RhAl3 (space group Pm-3m), substitutional gold on the rhodium site (AuRh), on 1 of 8 sublattice sites / LDA / density of electronic states g(E) within roughly 0.4 eV on either side of the Fermi level: 0.353 states/eV per atom